YCdSb in P4/nmm, no. 129; r2SCAN; formation energy -0.74 eV per atom
HgKr3 in P63/mmc, no. 194; r2SCAN+rVV10; formation energy 0.01 eV per atom
platinum(II) sulfide in P42/mmc, no. 131; r2SCAN; formation energy -0.55 eV per atom [measured: formation enthalpy = -83.7 kJ/mol (powder, 298 K)]
kiddcreekite Cu6SnWS8; r2SCAN; formation energy -0.49 eV per atom
ThSiP4 in P21; r2SCAN; formation energy -0.63 eV per atom
BaAl2 in Fd-3m, no. 227; r2SCAN; formation energy -0.24 eV per atom
LuRh3 in Pm-3m, no. 221; r2SCAN; formation energy -0.58 eV per atom
boron trioxide in P32, no. 145; r2SCAN+rVV10; formation energy -2.53 eV per atom [measured: B2O3 (phase not stated): formation enthalpy = -2.62 eV/atom (298 K)]